According to r2SCAN meta-GGA, the MgAg7Zn4(101) surface in P-1 has a γ_surf of 0.92 J/m^2.